With harmonic phonons in HSE06 (as a correction to r2SCAN's), we obtain for chalcopyrite GaCuTe2 a root-mean-square displacement of Te along one axis at 298 K by HSE06 of 0.1001 Å and a mean frequency of Te's vibrations by HSE06 of 118 cm⁻¹.